First-principles data

BEEF-vdW gives a Sn-for-Nb substitution (Sn_Nb) in Cr3Si-type Nb3Rh (1 in 24) a density of states within about 0.4 eV of the Fermi energy of 0.904 states/eV per atom.